With rVV10, we obtain for beryllium sulfide in P4_2/mnm an E − EWZ of 53.60 meV atom⁻¹.
With revPBE0, we obtain for gallium nitride in P4_2/mnm (remark: doubtful: it includes the strain energy of another functional's geometry) an E − EWZ of 48.45 meV atom⁻¹.
Calculations on rock-salt lanthanum nitride with optB88-vdW yield an E − EWZ of -51.40 meV atom⁻¹.
With GFN1-xTB (tight binding), we obtain for beryllium telluride in F-43m an E − EWZ of -5.80 meV atom⁻¹.
Calculations on wurtzite cadmium oxide (initial space group Cmc21) with DFT-HSE06 (remark: doubtful: it includes the strain energy of another functional's geometry) yield an E − EWZ of 0.010 meV atom⁻¹.
With Stillinger-Weber (force field), we obtain for zinc-blende ZnSe in F-43m an E − EWZ of 0.000 meV atom⁻¹.